Computed values

When the point defect Ta_i in α-Al2O3 (charge 0, spin 1/2, about C1 symmetry, nucleus: O with 4 Al at 1.85 to 2.09 Å, 3.16 Å from the atom with the most spin) is calculated with DD-PBE0 on HSE06 geometries, the ¹⁷O A_iso is -23.1 MHz, the anisotropic ¹⁷O hyperfine coupling constant b (A∥ = a + 2b) is -2.31 MHz, the electric quadrupole interaction constant eQV_zz/h of O-17 is 2.65 MHz and the Voronoi spin population of the atom is 0.029 electrons. We ran r2SCAN meta-GGA on an O atom (neighbours Ga at 1.85 Å (which has 4 O), Zn at 1.96 Å (3 O), Zn at 2.00 Å (4 O), Zn at 2.01 Å (4 O); 5.38 Å from the defect) at an O vacancy holding one H (charge 0; as H on metal; the missing O was bonded to 4 Zn; nearest metals Zn at 1.8 Å, Zn at 1.9 Å, Zn at 2.1 Å, Zn at 2.4 Å and Zn at 3.6 Å) in amorphous Ga-Zn oxide (Ga:Zn = 1:5) (remark: a learned potential made the glass; this form is never the stable one in HSE06) and found that its spin-up minus spin-down s-electron count in the atomic PAW sphere is 0.005 electrons and its spin-up minus spin-down p occupancy of the atom's PAW sphere is 0.049 electrons. We ran harmonic transition-state theory on r2SCAN+rVV10//rev-vdW-DF2 on the reaction Mo((CH3)3CN)2(NH2)* → Mo((CH3)3CN)(NH2)* + (CH3)3CN* on Mo/N-terminated β-Mo2N(001) (remark: the same calculation in rev-vdW-DF2 missed its lab check on barriers; the program warned about an electronic state; only an estimate, as no saddle converged) and found that its log10 of the rate constant of the forward reaction in s⁻¹ at 200 °C is 4.2, its log10 of the rate constant of the forward reaction in s⁻¹ at 300 °C is 5.8, its log10 of the rate constant of the forward reaction in s⁻¹ at 400 °C is 6.9 and its log10 of the reverse rate coefficient in s⁻¹ per surface site at 300 °C, for unit coverages of the reacting species is 4.6. When an H atom (neighbours Ga at 1.61 Å (which has 3 O), Ga at 1.79 Å (4 O); nearest O at 2.48 and 2.49 Å) at an O vacancy with one H 3.1 Å away (charge 0; as H on metal; the missing O was bonded to 2 Ga and 1 Zn; the metals nearest to the vacant site are In at 1.9 Å, Zn at 2.2 Å, Ga at 2.7 Å, In at 3.0 Å and Ga at 3.1 Å) in amorphous multicomponent oxide with In, Ga and Zn cations in a mole ratio of 1:1:2 is calculated with r2SCAN meta-GGA (remark: a learned potential made the glass; it may ionize in a larger cell; this form is never the stable one in HSE06), the spin-up minus spin-down s-electron count in the atomic PAW sphere is 0.001 electrons. When a Ta atom (bonded to 5 N, and to N of the surface) of intact adsorbed Ta(NMe2)5 on bare cubic TaN(100), distorted (coverage 0.65 per nm²) is calculated with r2SCAN on r2SCAN+rVV10 geometries (remark: the thin slab distorts; the surface is metastable, as it has a lower form; partly dissociated, with a bond stretched by over 18%), the Bader charge on Ta in the ground state is 2.53 e, the net Bader charge of the core-ionized tantalum atom, core-hole charge included is 2.06 e and the increase in the adsorbate's Bader electron population with the core hole (an overestimate of the charge transfer) is 1.13. We ran r2SCAN on r2SCAN+rVV10 geometries on an N atom (in C16H41HfN4; bonded to 2 C and Hf; N-C 1.45 to 1.46 Å, N-Hf 2.06 Å; one of 2 alike) of reacted Hf(NEt2)4 (turned into C16H41HfN4 (with H from the slab, on O)) on (-111)-oriented monoclinic ZrO2 after surface hydroxylation (4.5 × 10¹⁴ OH/cm² in bridging sites) (θ = 0.56 nm⁻²) (remark: other products may be lower) and found that its Bader charge on N in the ground state is -1.29 e, its net Bader charge of the core-ionized nitrogen atom, core-hole charge included is -1.20 e and its increase in the adsorbate's Bader electron population with the core hole (an overestimate of the charge transfer) is 0.09. We ran PBEsol ΔSCF on r2SCAN geometries on a Hf atom (bonded to 5 O at 2.01 to 2.07 Å; bonded to the added O; 2.8 Å into the amorphous HfO2 from the electrode's outer plane) at O on N's site (0.9 Å outside the electrode's outer plane) in a stack of TaN(001)/a-HfO2/TaN(001) MIM structure with 4.8 added oxygen atoms per nm² (remark: atoms' shifts narrowly missed their lab check; one small model of the interface; the stack has a lower, rebuilt form; without the defect, a final state screened by an electron from the metal, up to 1 eV under the poorly screened one; a final state screened by an electron from the metal, up to 1 eV under the poorly screened one; the frozen core made Hf's shifts 21% too large in test molecules) and found that its Hf 4f BE shift vs. the same atom without the defect is -0.22 eV, its initial-state part of the defect-induced Hf 4f BE shift (same atom, with vs. without the defect) is -0.39 eV and its core-hole screening contribution to the Hf 4f shift with respect to the same atom in the absence of the defect is 0.17 eV. We ran r2SCAN meta-GGA on a Ga atom (with a share of the trapped electrons; neighbours O at 1.86, 1.90 and 1.98 Å; nearest metal Ga at 2.37 Å; 1.72 Å from the defect) at an O vacancy holding one H (charge -1; as H on metal; the missing O was bonded to 3 Ga; nearest metals Ga at 1.7 Å, Ga at 1.7 Å, Ga at 1.7 Å, Ga at 3.5 Å and Ga at 3.7 Å) in amorphous In-Ga-Zn oxide (In:Ga:Zn = 1:4:1) (remark: a learned potential made the glass; metals trap two of the electrons, and in HSE06 such forms are almost never as stable as charge +1) and found that its defect-induced increase in the s-electron population of the atom's sphere is 0.16. We ran r2SCAN meta-GGA on Hf solute atom at a CSL interface of Mo(110) and Ru(0001) (interfacial solute density of one atom per 1.05 nm², 15:16 surface cells in coincidence at 24.7°, ruthenium layer strained by 3% and 0.9%) (remark: not checked against measurements; an idealized interface, with no sites tried inside the Ru) and found that its solute segregation energy to the free Mo fracture surface relative to a substitutional site in bulk Mo (negative if bound) is -0.69 eV. When Ga on Mg's site next to Na on Mg's site in MgO (Fm-3m) (charge 0, atom: O with 1 Ga at 2.00 Å, 4 Mg at 2.02 to 2.20 Å and 1 Na at 2.22 Å, 2.0 Å from the defect) is calculated with PBEsol ΔSCF on r2SCAN geometries (remark: such values missed their lab check), the O 1s core-level shift relative to the perfect crystal is 0.04 eV. We ran HSE06-D3(BJ)//r2SCAN+rVV10 on the etch step (*Ge)2(*GeH)Ge(OH) + HF(g) + H2O(g) → (*Ge)(*GeH)GeF(OH) + *GeH + H2O(g) (HF breaking the Ge-Ge back bond, with H2O as the proton's relay) on Ge(100)-(2×1) surface with one OH and one H per dimer (all OH on the same side of the dimer row) (at the Ge coordinated before reaction to one O (1.80 Å) and three Ge (2.44, 2.45, 2.52 Å), the 2.44 Å bond breaking, 1.28 nm² cell) (remark: not checked against measurements) and found that its combined adsorption energy E_ads of both molecules in the pre-reaction complex (negative if favourable) is -1.48 eV, its reaction energy ΔEr (free reactants → free products) is 0.11 eV, its ΔE_rxn (separated reactants → separated products, best site found) is 0.07 eV, its ΔE (separated reactants → adsorbed products) is -0.45 eV and its E_des of the gaseous product is 0.55 eV. We ran ωB97M-V/C-PCM//B3LYP-D4 on the aqueous cleavage of the Ge-Ge bond of GeH2(OH)-GeH3 (a cluster model of germanium) by F⁻ with NH4⁺ (3 further explicit waters, etchant at 1 mol/L, its parts already together, associative path) (remark: this method missed its lab check) and found that its Gibbs free energy of the reactant complex relative to the separated reactants at 25 °C is 28.8 kJ mol⁻¹, its free-energy difference at 25 °C (first intermediate, an adduct, minus separated reactants) is 35.5 kJ mol⁻¹, its G(TS2) − G(separated reactants) for the Ge–Ge bond-breaking step at 25 °C is 110.0 kJ mol⁻¹, its Gibbs free energy change at 25 °C from the separated reactants to the second intermediate, with the bond broken and a new group bonded to the central atom is 105.5 kJ mol⁻¹, its Gibbs free energy of TS3 (H transfer) relative to the separated reactants at 25 °C is 118.6 kJ mol⁻¹ and its relative free energy of the product complex (PC) at 25 °C, with the sum of the isolated reactants set to zero is 28.2 kJ mol⁻¹.